r²SCAN gives ordered Ta₀.₅Nb₁.₅Se₃ (P6₃22) an unsigned on-site spin magnetic moment (Ta, w/ SOC) of 0.95 Bohr magnetons. r²SCAN predicts that Hf₂CoPdCu₂Al₂ (P4̄m2) has an unsigned on-site spin magnetic moment (Co, w/ SOC) of 1.46 Bohr magnetons.